Simulation summary

An O atom (bonded to 1 Ga and 2 Zn; 3.62 Å from the defect) at an O vacancy holding two H (charge +2; as one H on metal and a hydroxyl; the missing O was bonded to 2 In and 2 Zn; nearest metals In at 1.9 Å, In at 2.1 Å, Zn at 2.4 Å, Zn at 3.1 Å and Ga at 3.6 Å) in amorphous InGaZnO4 of low density (5.53 g/cm³) was studied in r2SCAN (remark: not checked against measurements; a learned potential made the glass; without the cell's charged background, about 0.2 eV higher per unit of positive charge; with the core hole its sign may differ), where its initial-state chemical shift of the O 1s binding energy from its mean in the defect-free film equals 0.84 eV and its initial-state O 1s core-level binding energy shift relative to the same atom in the defect-free structure equals -0.01 eV.

An O atom (bonded to 1 In and 2 Ga; 3.56 Å from the defect) at interstitial H (charge -1; as a hydroxyl; nearest metals Ga at 2.5 Å, Ga at 2.7 Å, In at 2.8 Å, In at 3.0 Å and Ga at 3.2 Å) in amorphous 2:3:1 indium-gallium-zinc oxide was studied in r2SCAN (remark: not checked against measurements; a learned potential made the glass; it may ionize in a larger cell; metals trap two of the electrons, and in HSE06 such forms are almost never as stable as charge +1; without the cell's charged background, about 0.2 eV higher per unit of positive charge; with the core hole its sign may differ), where its initial-state chemical shift of the O 1s binding energy from its mean in the defect-free film equals -0.48 eV and its initial-state O 1s core-level binding energy shift relative to the same atom in the defect-free structure equals -0.02 eV.

Within r2SCAN, an O atom (bonded to 1 In and 3 Ga; 3.06 Å from the defect) at an O vacancy (charge 0; the missing O was bonded to 2 Ga and 1 Zn; nearest metals Zn at 1.5 Å, Ga at 1.6 Å, Ga at 2.3 Å, Ga at 2.5 Å and Ga at 3.4 Å) in amorphous 2:1:1 indium-gallium-zinc oxide (remark: not checked against measurements; a learned potential made the glass; with the core hole its sign may differ) is found to have an initial-state chemical shift of the O 1s binding energy from its mean in the defect-free film of -0.06 eV and an initial-state O 1s core-level binding energy shift relative to the same atom in the defect-free structure of -0.10 eV.

An O atom (bonded to 4 In; 3.71 Å from the defect) at interstitial H (charge -1; as a hydroxyl; nearest metals In at 2.6 Å, In at 2.7 Å, In at 3.0 Å, In at 3.2 Å and In at 3.2 Å) in amorphous In2O3 (a-In2O3) was studied in r2SCAN (remark: not checked against measurements; a learned potential made the glass; it may ionize in a larger cell; metals trap two of the electrons, and in HSE06 such forms are almost never as stable as charge +1; includes a lasting rearrangement of the glass; without the cell's charged background, about 0.2 eV higher per unit of positive charge; with the core hole its sign may differ), where its initial-state chemical shift of the O 1s binding energy from its mean in the defect-free film equals 0.19 eV and its initial-state O 1s core-level binding energy shift relative to the same atom in the defect-free structure equals -0.06 eV.

An O atom (bonded to 1 In and 3 Zn; 3.74 Å from the defect) at an O vacancy holding one H (charge -1; as H on metal; the missing O was bonded to 1 In, 1 Ga and 2 Zn; nearest metals Zn at 1.6 Å, In at 2.0 Å, In at 2.2 Å, Zn at 2.3 Å and Ga at 3.0 Å) in amorphous In-Ga-Zn oxide (In:Ga:Zn = 4:2:3) was studied in r2SCAN (remark: not checked against measurements; a learned potential made the glass; it may ionize in a larger cell; metals trap two of the electrons, and in HSE06 such forms are almost never as stable as charge +1; without the cell's charged background, about 0.2 eV higher per unit of positive charge; with the core hole its sign may differ), where its initial-state chemical shift of the O 1s binding energy from its mean in the defect-free film equals -0.42 eV and its initial-state O 1s core-level binding energy shift relative to the same atom in the defect-free structure equals -0.02 eV.

An O atom (bonded to 2 Ga and 1 Zn; 3.13 Å from the defect) at an O vacancy (charge 0; the missing O was bonded to 2 Ga and 1 Zn; nearest metals Ga at 1.6 Å, Ga at 1.6 Å, Zn at 2.4 Å, Zn at 3.2 Å and Zn at 3.6 Å) in amorphous 1:1:2 indium-gallium-zinc oxide was studied in r2SCAN (remark: not checked against measurements; a learned potential made the glass; with the core hole its sign may differ), where its initial-state chemical shift of the O 1s binding energy from its mean in the defect-free film equals -0.19 eV and its initial-state O 1s core-level binding energy shift relative to the same atom in the defect-free structure equals -0.14 eV.

An O atom (bonded to 1 In and 3 Zn; to 1 In and 2 Zn without the defect; 3.30 Å from the defect) at interstitial H (charge +1; as a hydroxyl; nearest metals Zn at 2.3 Å, Ga at 2.4 Å, Ga at 2.7 Å, Zn at 2.8 Å and Zn at 3.2 Å) in amorphous In-Ga-Zn oxide (In:Ga:Zn = 1:1:4) was studied in r2SCAN (remark: not checked against measurements; a learned potential made the glass; includes a lasting rearrangement of the glass; without the cell's charged background, about 0.2 eV higher per unit of positive charge; with the core hole its sign may differ), where its initial-state chemical shift of the O 1s binding energy from its mean in the defect-free film equals -0.09 eV and its initial-state O 1s core-level binding energy shift relative to the same atom in the defect-free structure equals 0.87 eV.

An O atom (bonded to 1 Ga and 3 Zn; 2.48 Å from the defect) at an O vacancy (charge +2; the missing O was bonded to 1 Ga and 3 Zn; nearest metals Ga at 2.1 Å, Zn at 2.2 Å, Zn at 2.3 Å, Zn at 2.7 Å and Zn at 3.2 Å) in amorphous 2:1:2 indium-gallium-zinc oxide was studied in r2SCAN (remark: not checked against measurements; a learned potential made the glass; includes a lasting rearrangement of the glass; without the cell's charged background, about 0.2 eV higher per unit of positive charge; with the core hole its sign may differ), where its initial-state chemical shift of the O 1s binding energy from its mean in the defect-free film equals 0.83 eV and its initial-state O 1s core-level binding energy shift relative to the same atom in the defect-free structure equals 0.59 eV.

An O atom (bonded to 1 Ga and 3 Zn; 3.22 Å from the defect) at an O vacancy holding two H (charge +2; as one H on metal and a hydroxyl; the missing O was bonded to 4 Zn; nearest metals Zn at 2.1 Å, Zn at 2.2 Å, Zn at 2.3 Å, Zn at 2.8 Å and Zn at 3.7 Å) in amorphous Ga-Zn-O with Ga:Zn = 1:5 was studied in r2SCAN (remark: not checked against measurements; a learned potential made the glass; without the cell's charged background, about 0.2 eV higher per unit of positive charge; with the core hole its sign may differ), where its initial-state chemical shift of the O 1s binding energy from its mean in the defect-free film equals -0.10 eV and its initial-state O 1s core-level binding energy shift relative to the same atom in the defect-free structure equals -0.49 eV.

An O atom (bonded to 1 In, 1 Ga and 2 Zn; 3.09 Å from the defect) at an O vacancy (charge 0; the missing O was bonded to 1 Ga and 3 Zn; nearest metals Zn at 1.5 Å, Zn at 1.6 Å, Zn at 1.9 Å, Ga at 2.6 Å and Zn at 3.1 Å) in amorphous In-Ga-Zn oxide (In:Ga:Zn = 1:3:6) was studied in r2SCAN (remark: not checked against measurements; a learned potential made the glass; includes a lasting rearrangement of the glass; with the core hole its sign may differ), where its initial-state chemical shift of the O 1s binding energy from its mean in the defect-free film equals 0.06 eV and its initial-state O 1s core-level binding energy shift relative to the same atom in the defect-free structure equals 0.22 eV.

Within r2SCAN, an O atom (bonded to 3 In and 1 Zn; 3.32 Å from the defect) at interstitial H (charge -1; as H on metal; nearest metals Zn at 1.7 Å, Zn at 1.8 Å, In at 2.6 Å, In at 2.9 Å and Ga at 3.0 Å) in amorphous 5:1:6 indium-gallium-zinc oxide (remark: not checked against measurements; a learned potential made the glass; usually not the lowest form at this charge; without the cell's charged background, about 0.2 eV higher per unit of positive charge; with the core hole its sign may differ) is found to have an initial-state chemical shift of the O 1s binding energy from its mean in the defect-free film of 0.56 eV and an initial-state O 1s core-level binding energy shift relative to the same atom in the defect-free structure of 0.16 eV.

Within r2SCAN, an O atom (neighbours Ga at 1.86 Å (which has 5 O), Ga at 1.87 Å (4 O), Ga at 1.90 Å (5 O); 3.82 Å from the defect) at an O vacancy (charge 0; the missing O was bonded to 3 Ga; nearest metals Ga at 1.5 Å, Ga at 1.8 Å, Ga at 2.1 Å, Ga at 3.2 Å and Ga at 3.5 Å) in amorphous In-Ga-O with In:Ga = 1:5 (remark: not checked against measurements; a learned potential made the glass; with the core hole its sign may differ) is found to have an initial-state chemical shift of the O 1s binding energy from its mean in the defect-free film of 0.48 eV and an initial-state O 1s core-level binding energy shift relative to the same atom in the defect-free structure of 0.60 eV.

Within r2SCAN, an O atom (bonded to 1 In, 1 Ga and 1 Zn; 2.77 Å from the defect) at an O vacancy holding one H (charge -1; as H on metal; the missing O was bonded to 1 Ga and 3 Zn; nearest metals Ga at 1.6 Å, Zn at 1.6 Å, Ga at 2.0 Å, Ga at 3.2 Å and Ga at 3.3 Å) in amorphous 1:3:2 indium-gallium-zinc oxide (remark: not checked against measurements; a learned potential made the glass; it may ionize in a larger cell; metals trap two of the electrons, and in HSE06 such forms are almost never as stable as charge +1; without the cell's charged background, about 0.2 eV higher per unit of positive charge; with the core hole its sign may differ) is found to have an initial-state chemical shift of the O 1s binding energy from its mean in the defect-free film of -0.83 eV and an initial-state O 1s core-level binding energy shift relative to the same atom in the defect-free structure of -0.19 eV.

Within r2SCAN, an O atom (bonded to 1 Ga and 3 Zn; to 1 Ga and 2 Zn without the defect; 2.38 Å from the defect) at interstitial H (charge -1; as H on metal; nearest metals Zn at 1.7 Å, Ga at 1.7 Å, Zn at 2.8 Å, Zn at 2.9 Å and Ga at 3.1 Å) in amorphous 5:1:3 indium-gallium-zinc oxide (remark: not checked against measurements; a learned potential made the glass; usually not the lowest form at this charge; includes a lasting rearrangement of the glass; without the cell's charged background, about 0.2 eV higher per unit of positive charge; with the core hole its sign may differ) is found to have an initial-state chemical shift of the O 1s binding energy from its mean in the defect-free film of -0.43 eV and an initial-state O 1s core-level binding energy shift relative to the same atom in the defect-free structure of 0.20 eV.

An O atom (bonded to 3 Ga; 2.91 Å from the defect) at an O vacancy (charge 0; the missing O was bonded to 3 Ga; nearest metals Ga at 1.5 Å, Ga at 1.6 Å, Ga at 2.2 Å, Ga at 3.4 Å and Ga at 3.5 Å) in amorphous Ga2O3 (a-Ga2O3) was studied in r2SCAN (remark: not checked against measurements; a learned potential made the glass; with the core hole its sign may differ), where its initial-state chemical shift of the O 1s binding energy from its mean in the defect-free film equals 0.19 eV and its initial-state O 1s core-level binding energy shift relative to the same atom in the defect-free structure equals -0.34 eV.

An O atom (neighbours Zn at 1.94 Å (which has 4 O), Zn at 2.02 Å (5 O), Zn at 2.03 Å (4 O), Zn at 2.07 Å (4 O)) in amorphous In-Zn-O with In:Zn = 1:3 (defect-free, melt-quenched sample 2) was studied in r2SCAN (remark: not checked against measurements; a learned potential made the glass), where its initial-state chemical shift of the O 1s binding energy from its mean in the defect-free film equals 0.40 eV.

An O atom (bonded to 3 In and 1 Zn; 3.43 Å from the defect) at an O vacancy (charge 0; the missing O was bonded to 3 In and 1 Zn; nearest metals Zn at 1.5 Å, In at 2.0 Å, In at 2.4 Å, In at 2.7 Å and In at 3.4 Å) in amorphous 3:1:2 indium-gallium-zinc oxide was studied in r2SCAN (remark: not checked against measurements; a learned potential made the glass; includes a lasting rearrangement of the glass; with the core hole its sign may differ), where its initial-state chemical shift of the O 1s binding energy from its mean in the defect-free film equals 0.21 eV and its initial-state O 1s core-level binding energy shift relative to the same atom in the defect-free structure equals 0.18 eV.

Within r2SCAN, an O atom (bonded to 1 Ga and 2 Zn; 3.84 Å from the defect) at interstitial H (charge +1; as a hydroxyl; nearest metals Ga at 2.5 Å, Ga at 2.5 Å, In at 2.6 Å, Ga at 2.7 Å and In at 3.1 Å) in amorphous In-Ga-Zn oxide (In:Ga:Zn = 2:2:1) (remark: not checked against measurements; a learned potential made the glass; without the cell's charged background, about 0.2 eV higher per unit of positive charge; with the core hole its sign may differ) is found to have an initial-state chemical shift of the O 1s binding energy from its mean in the defect-free film of -0.22 eV and an initial-state O 1s core-level binding energy shift relative to the same atom in the defect-free structure of 0.22 eV.

Within r2SCAN, an O atom (bonded to 1 In and 2 Ga; 3.61 Å from the defect) at interstitial H (charge +1; as a hydroxyl; nearest metals Zn at 2.4 Å, Ga at 2.5 Å, In at 2.6 Å, In at 2.9 Å and Ga at 3.0 Å) in amorphous 3:2:1 indium-gallium-zinc oxide (remark: not checked against measurements; a learned potential made the glass; without the cell's charged background, about 0.2 eV higher per unit of positive charge; with the core hole its sign may differ) is found to have an initial-state chemical shift of the O 1s binding energy from its mean in the defect-free film of 0.11 eV and an initial-state O 1s core-level binding energy shift relative to the same atom in the defect-free structure of 0.26 eV.

Within r2SCAN, an O atom (bonded to 3 In; 3.41 Å from the defect) at an O vacancy (charge +2; the missing O was bonded to 4 In; nearest metals In at 2.1 Å, In at 2.4 Å, In at 2.6 Å, In at 2.6 Å and Zn at 3.4 Å) in amorphous 10:1:1 indium-gallium-zinc oxide (remark: not checked against measurements; a learned potential made the glass; without the cell's charged background, about 0.2 eV higher per unit of positive charge; with the core hole its sign may differ) is found to have an initial-state chemical shift of the O 1s binding energy from its mean in the defect-free film of 0.17 eV and an initial-state O 1s core-level binding energy shift relative to the same atom in the defect-free structure of 0.16 eV.

An O atom (bonded to 3 In and 1 Zn; 3.08 Å from the defect) at an O vacancy (charge +2; the missing O was bonded to 3 In; nearest metals In at 2.2 Å, In at 2.4 Å, In at 2.6 Å, In at 3.2 Å and Zn at 3.3 Å) in amorphous In-Zn oxide (In:Zn = 2:1) was studied in r2SCAN (remark: not checked against measurements; a learned potential made the glass; without the cell's charged background, about 0.2 eV higher per unit of positive charge; with the core hole its sign may differ), where its initial-state chemical shift of the O 1s binding energy from its mean in the defect-free film equals 0.96 eV and its initial-state O 1s core-level binding energy shift relative to the same atom in the defect-free structure equals 0.24 eV.

An O atom (bonded to 2 Ga and 1 Zn; 3.53 Å from the defect) at interstitial H (charge -1; as H on metal; nearest metals Ga at 1.6 Å, Ga at 2.1 Å, Ga at 2.9 Å, Zn at 3.1 Å and Zn at 3.2 Å) in amorphous Ga-Zn-O with Ga:Zn = 2:1 was studied in r2SCAN (remark: not checked against measurements; a learned potential made the glass; usually not the lowest form at this charge; includes a lasting rearrangement of the glass; without the cell's charged background, about 0.2 eV higher per unit of positive charge; with the core hole its sign may differ), where its initial-state chemical shift of the O 1s binding energy from its mean in the defect-free film equals -0.41 eV and its initial-state O 1s core-level binding energy shift relative to the same atom in the defect-free structure equals 0.09 eV.

Within r2SCAN, an O atom (neighbours Ga at 1.86 Å (which has 4 O), Zn at 1.96 Å (3 O), Zn at 2.08 Å (4 O), In at 2.16 Å (5 O); 2.44 Å from the defect) at an O vacancy holding two H (charge 0; as two H on metals; the missing O was bonded to 2 In and 2 Zn; nearest metals Zn at 1.9 Å, In at 2.2 Å, Zn at 2.5 Å, In at 2.5 Å and Zn at 3.0 Å) in amorphous In-Ga-Zn oxide (In:Ga:Zn = 3:1:1) (remark: not checked against measurements; a learned potential made the glass; with the core hole its sign may differ) is found to have an initial-state chemical shift of the O 1s binding energy from its mean in the defect-free film of 0.71 eV and an initial-state O 1s core-level binding energy shift relative to the same atom in the defect-free structure of 0.36 eV.